| crystal | space group | theory | result |
|---|---|---|---|
| Ti$_6$MnIn$_2$ | P$\bar{6}$2m | r2SCAN meta-GGA | ρλ figure of merit along the worst transport axis 104 ×10⁻¹⁶ Ω m² |
| C$_2$H$_8$N$_4$O$_6$Zn | P$\bar{1}$ | HSE06 hybrid DFT | calculated energy band gap 5.9 eV |